Computed values

Calculations on the (102) surface of HfFeCo2 (P4/mmm) with DFT-r2SCAN yield an E_surf of 2.35 J/m^2.
With RPA, on RPBE's structures, we obtain for the Ge2Se3(0001) surface (R-3m) (sites: 1) an oxygen adsorption energy in the random phase approximation of 2.15 eV, a RPA adsorption energy of OOH of 3.93 eV and an atomic oxygen adsorption energy minus OOH adsorption energy within the random-phase approximation (RPA) of -1.78 eV.
Calculations on TcIr3 (Pm-3m) with DFT-r2SCAN yield an E_form of -0.14 eV per atom.
Calculations on Cu2MgSiSe4 (I-42m) with a search for surface states (r2SCAN+rVV10) yield a calculated total in-gap energy width of surface states of 0.00 eV, a calculated extent of occupied surface states into the band gap of 0.00 eV and a calculated extent of unoccupied surface states into the band gap of 0.00 eV.